Simulation summary

[LDA] PtTaS4 (P2/m): density of states N(E) averaged over approximately EF ± 0.2 eV = 0.564 states/eV per atom
[GGA-PBEsol] Fe3PtCo4 (P4/mmm): density of states N(E) averaged over approximately EF ± 0.2 eV = 0.751 states/eV per atom, spin polarization near the Fermi level = -56.00 %, highest spin moment of any atom = 2.737 Bohr magnetons
[GGA-PBE] PtTi4Si3 (Pm), uniaxially strained by +3% along [001], zero transverse strain: density of states N(E) averaged over approximately EF ± 0.2 eV = 0.832 states/eV per atom, elastic strain energy = 7.648 meV/atom, uniaxial stress (tension positive) = 5.372 GPa
[GGA-PBE] GaV6Si (Pm-3), (001) biaxial strain, ε = +3%: density of states N(E) averaged over approximately EF ± 0.2 eV = 1.520 states/eV per atom, highest spin moment of any atom = 0.000 Bohr magnetons, average in-plane normal stress (+ tensile, − compressive) = 7.486 GPa
[GGA-PBE] SnZnTe2 (R-3m): density of states N(E) averaged over approximately EF ± 0.2 eV = 0.319 states/eV per atom, ⟨vF⟩ = 7.569 10⁵ m/s
[GGA-PBEsol] Hg2Sc3La3C2 (P-4m2), lattice parameters set to La3Sc3Tl2C2 values: density of states N(E) averaged over approximately EF ± 0.2 eV = 0.793 states/eV per atom
[GGA-PBE] TiTaC2 (R-3m), -2.4% uniaxial deformation along [1-100]: density of states N(E) averaged over approximately EF ± 0.2 eV = 0.301 states/eV per atom, ⟨vF⟩ = 6.639 10⁵ m/s, elastic strain energy = 9.814 meV/atom, uniaxial stress (tension positive) = -12.38 GPa
[revPBE] Mn2PCl (P3m1), opposite spins on successive (0001) layers: density of states N(E) averaged over approximately EF ± 0.2 eV = 0.695 states/eV per atom, ⟨vF⟩ = 1.669 10⁵ m/s, spin polarization near the Fermi level = 3.54 %, highest spin moment of any atom = 3.365 Bohr magnetons
[r²SCAN] Zr2NTe (Pmm2), -3% biaxial strain in the (100) plane: density of states N(E) averaged over approximately EF ± 0.2 eV = 0.523 states/eV per atom
[GGA-PBE] Ag3Zn (Cmmm) (remark: doubtful): density of states N(E) averaged over approximately EF ± 0.2 eV = 0.279 states/eV per atom
[vdW-DF-C09] SbTaS2Se2 (P-6m2), +1% uniaxial deformation along [11-20]: density of states N(E) averaged over approximately EF ± 0.2 eV = 0.617 states/eV per atom
[PBEsol+D3(BJ)] InBiNF (P3m1): density of states N(E) averaged over approximately EF ± 0.2 eV = 0.176 states/eV per atom, ⟨vF⟩ = 10.51 10⁵ m/s
[GGA-PBE] NaMg4Sc (F-43m): density of states N(E) averaged over approximately EF ± 0.2 eV = 0.868 states/eV per atom
[GGA-PBE] Al2Cu4Ni (R3m), (0001) biaxial strain, ε∥ = +2.25%, ε⊥ = 0: density of states N(E) averaged over approximately EF ± 0.2 eV = 0.397 states/eV per atom, elastic strain energy = 10.17 meV/atom, average in-plane normal stress (+ tensile, − compressive) = 5.561 GPa
[r²SCAN] PdPtFe2 (P4/mmm): density of states N(E) averaged over approximately EF ± 0.2 eV = 0.574 states/eV per atom, ⟨vF⟩ = 4.718 10⁵ m/s, spin polarization near the Fermi level = -54.33 %, highest spin moment of any atom = 3.185 Bohr magnetons
[LDA] VHI (P63/mmc): density of states N(E) averaged over approximately EF ± 0.2 eV = 1.065 states/eV per atom, spin polarization near the Fermi level = 99.92 %, highest spin moment of any atom = 2.498 Bohr magnetons